First-principles data

Al(C2H5)(C5H7O2) at the Al/Ni-terminated NiAl (110) surface (acac: acetylacetonate) was studied in rev-vdW-DF2, where its shortest bond from adsorbate Al to surface Ni equals 2.44 Å, its shortest bond from adsorbate Al to surface Al equals 3.09 Å, its Al-C bond length within the adsorbate equals 1.98 Å, its longest C-C bond length within the adsorbate equals 1.54 Å, its Al-O bond length within the adsorbate equals 1.85 Å and its longest C-O bond length within the adsorbate equals 1.30 Å.